Calculations on F₂OTe (P2₁, monoclinic) with r²SCAN+rVV10 yield an rms displacement of Te along the a axis at 298 K of 0.113 angstrom, an rms vibrational amplitude of Te in the b direction at 298 K of 0.105 angstrom, a Te c-axis RMS displacement at 298 K of 0.110 angstrom, an rms displacement of O along the a axis at 298 K of 0.140 angstrom, an rms vibrational amplitude of O in the b direction at 298 K of 0.113 angstrom and an O c-axis RMS displacement at 298 K of 0.130 angstrom. With HSE06, we obtain for La on Zr's site next to La on Zr's site in ZrSiO4 (I41/amd) a pair binding energy (positive if bound) for La_Zr (q = 0) + La_Zr (q = 0) → (La_Zr–La_Zr) (q = 0) of 0.41 eV and a pair binding energy (positive if bound) for La_Zr (q = -1) + La_Zr (q = -1) → (La_Zr–La_Zr) (q = -2) of -0.26 eV. Calculations on MgO₆Ti₂V (R3, rhombohedral) with r²SCAN+U yield a Mg c-axis RMS displacement at 298 K of 0.072 angstrom, a root-mean-square displacement of magnesium perpendicular to the c axis at 298 K of 0.069 angstrom, a Ti c-axis RMS displacement at 298 K of 0.058 angstrom, a root-mean-square displacement of titanium perpendicular to the c axis at 298 K of 0.061 angstrom, a V c-axis RMS displacement at 298 K of 0.061 angstrom and a root-mean-square displacement of vanadium perpendicular to the c axis at 298 K of 0.061 angstrom. With r²SCAN+rVV10, we obtain for cubic hafnium oxide (110) grown on cubic carbon(110) an ideal work of separation of 1.37 J m⁻² and an interface dipole of -3.08 eV. With r²SCAN, we obtain for PtRuSn₂Ta₂ (I-42d, tetragonal) a Fröhlich polaron coupling constant for holes of 0.400, a hole-polaron binding energy E_b of 12 meV and a m* (hole polaron) of 1.2 m0. With r²SCAN, we obtain for iridium-193 Mössbauer spectra of Ir₄ScY (F-43m, cubic) a quadrupole splitting (QS) at the Ir site of -3.42 mm/s, an electric field gradient V_zz at Ir of -22.2 ×10²¹ V/m² and an EFG asymmetry parameter η at the Ir site of 0.00. With HSE06, we obtain for a missing S atom in cinnabar (mercury sulfide) (P3₂21, trigonal) (remark: further charges may be stable) an ε(2+/0) − E_v of 0.77 eV and an E_c − ε(2+/0) of 1.53 eV. With HSE06, we obtain for tetragonal zinc tin arsenide (100) on tetragonal cadmium tin arsenide (100), lattice match 2 (remark: not checked against measurements) a VBO (ZnSnAs₂ relative to CdSnAs₂) of 0.02 eV. With r²SCAN+rVV10, we obtain for AsP5 (Cm) a √⟨u²⟩ per Cartesian component for As at 298 K of 0.101 angstrom and a √⟨u²⟩ per Cartesian component for P at 298 K of 0.103 angstrom. Calculations on iridium-193 Mössbauer spectra of Cl₄IrNa (C2/m, monoclinic) with r²SCAN+rVV10 yield a quadrupole splitting (QS) at the Ir site of -3.45 mm/s, an electric field gradient V_zz at Ir of -22.2 ×10²¹ V/m² and an EFG asymmetry parameter η at the Ir site of 0.23. Calculations on Br₆Cs₂HgSe (I4/mmm, tetragonal) with r²SCAN+rVV10 yield an absolute value of eQV_zz/h at the mercury nucleus of 430 MHz and a highest Hg NQR frequency of 215 MHz. Calculations on AgBa₃Sr₂ (Immm, orthorhombic) with r²SCAN yield a distance between the nearest barium and silver atoms of 3.29 angstrom and a distance between the nearest barium and strontium atoms of 4.33 angstrom. With HSE06 + spin-orbit coupling, we obtain for alpha-GeTe (R3m) an undoped thermopower S at 300 K with relaxation time inversely proportional to the DOS of -405 μV/K, an undoped thermopower S at 600 K with relaxation time inversely proportional to the DOS of -151 μV/K and an undoped thermopower S at 900 K with relaxation time inversely proportional to the DOS of -43 μV/K. With r²SCAN + spin-orbit coupling, we obtain for CCoMn (P2₁/c, monoclinic) an orbital magnetic moment of manganese with spins along the b axis of 0.014 Bohr magnetons, an orbital magnetic moment of cobalt with spins along the b axis of 0.036 Bohr magnetons, a Mn orbital moment for magnetization along [1 0 0.29] of 0.021 Bohr magnetons and a Co orbital moment for magnetization along [1 0 0.29] of 0.039 Bohr magnetons. With r²SCAN + spin-orbit coupling, we obtain for Cr2Pd6Au (Fmmm) an orbital magnetic moment of chromium with spins along the b axis of 0.007 Bohr magnetons and a Cr orbital moment for magnetization along the c axis of 0.027 Bohr magnetons. Calculations on BiCs₃F₇ (Cm, monoclinic) with r²SCAN yield an a-axis hole effective mass of 6.0 m0 and a b-axis hole effective mass of 28 m0. Calculations on gold-197 Mössbauer spectra of AuHf₃Sb₂Zr₃ (P-62m, hexagonal) with r²SCAN yield a quadrupole splitting (QS) at the Au site of 0.95 mm/s, an electric field gradient V_zz at Au of 8.96 ×10²¹ V/m² and an EFG asymmetry parameter η at the Au site of 0.00. Calculations on substitutional N on the O site in indium oxide (In₂O₃) (Pbcn, orthorhombic) (crystallographic site 8d, x/a = 0.15, y/b = 0.39, z/c = 0.4) with r²SCAN with HSE06 band edges yield an ε(0/−) − E_v of 2.10 eV and an E_c − ε(0/−) of 0.37 eV. Calculations on strontium chromite (SrCrO₃) (P2₁/m, monoclinic) with r²SCAN yield a slowest magnon speed of 17 km/s. Calculations on NiPdPtCu (P4mm) with r²SCAN yield an electric field gradient V_zz at Pt of 6.54 ×10²¹ V/m² and an EFG asymmetry parameter η at the Pt site of 0.00. Calculations on InIrSr (Pnma, orthorhombic) with r²SCAN yield an electric field gradient V_zz at Ir of 10.8 ×10²¹ V/m² and an EFG asymmetry parameter η at the Ir site of 0.92. Calculations on substitutional vanadium on the Y site in tetragonal yttrium oxyfluoride (Δμ at the growth limit of lowest defect ΔH_f) with r²SCAN with HSE06 band edges yield an E_f(q = -4, E_F = E_VBM) of 24.10 eV. Calculations on glassy Te₀.₆₂Sb₀.₂₉Ge₀.₀₉ with r²SCAN with HSE06's shift (remark: a learned potential made the glass; this method failed a lab check: Tauc gap, between like materials) yield a calculated band gap energy by the Tauc method of 0.713 eV. With r²SCAN+rVV10, we obtain for Cl₆HgSr (P-1, triclinic) an electric field gradient V_zz at Hg of -47.1 ×10²¹ V/m² and an EFG asymmetry parameter η at the Hg site of 0.37.